DFT results

In6Br5Cl (Immm) / r2SCAN+rVV10 / computed band gap: 1.2 eV
C14H24Ag2F4O4S4 (P-1) / r2SCAN+rVV10 / electrons per atom (filled shells, O 2p): 4.7 / band centre from the valence band top (filled shells, O 2p): -3.58 eV / electrons per atom (filled shells, S 3p): 3.9 / band centre from the valence band top (filled shells, S 3p): -3.27 eV / electrons per atom (filled shells, F 2p): 5.1 / band centre from the valence band top (filled shells, F 2p): -6.48 eV
La-Ni-Sn compound La3Ni2Sn4 (C2/m) / r²SCAN / interband ε2 (3 eV): 10 / interband ε2 (5 eV): 8.9
ScAgSeS (R3m) / r²SCAN / volume: 22 Å³/atom
K2Ag2SnSe4 (P2/c) / r2SCAN+rVV10 / computed band gap: 1.2 eV; vs measured: K2Ag2SnSe4 (monoclinic): band gap = 1.8 eV (single crystal)
Ru5Zr2GeSi2 (P4/mbm) / r²SCAN / mean interband ε2 from 800 to 2500 nm: 15
La2ONCl (C2/m) / r²SCAN / electron density of states mass: 3.4 m_e / effective density of conduction states at 300 K: 1.6e+20 per cm³ / distance to the next conduction band: 0.66 eV / hole mass: 2.2 m_e / hole density of states mass: 4.6 m_e / effective density of valence states at 300 K: 2.5e+20 per cm³
thallium chromium telluride TlCrTe2 (P-3m1) / r2SCAN+rVV10 / net moment: 0.0 μB/atom